Calculations on LiZnSH in R-3m with PBEsol yield a hole mass (harmonic mean over directions) of 0.582 m_e, a shear modulus (Hill average) of 24.19 GPa, a Young's modulus (Hill average) of 60.94 GPa, an elastic constant C11 of 93.78 GPa and an elastic constant C12 of 35.63 GPa.
Calculations on rhombohedral cesium rubidium tin bromide (CsRbSn2Br6) in R32 with r2SCAN+D3(BJ)-ATM yield a hole mass (harmonic mean over directions) of 0.106 m_e and a highest zone-centre vibration of the computed cell of 155.4 cm⁻¹.
Calculations on tetragonal Sr2SbBr in I41/amd with r2SCAN yield a hole mass (harmonic mean over directions) of 0.472 m_e.
With PBEsol, we obtain for rhombohedral strontium bismuth aluminum oxide (SrBi2Al2O7) in R32 (remark: doubtful) a hole mass (harmonic mean over directions) of 3.896 m_e.